Computed values

Q: What does PBE give for C incorporated on the N sublattice (site 4 of 6) in Al2Ga3InN6 in No. 156 (doped with 5.56% carbon)?
A: The lattice parameter along the a axis is 3.238 Å, the lattice parameter c is 16.01 Å, the average distance from the dopant site to its 4 nearest neighbors is 2.069 Å and the change in average atomic volume is 0.474 %.

Task: estimate the PBEsol result for Al4Co3Ru in No. 123.
Answer: lattice parameter along the a axis 2.868 Å and lattice parameter c 11.46 Å